Formula  Functional  Remark  Bond dissociation energy at 0 K [eV]
the gas-phase dissociation SiH3(NMe2) → SiH2(NMe2) + H  PBE0-D3(BJ)//ωB97X-D3(BJ)  not checked against measurements  3.56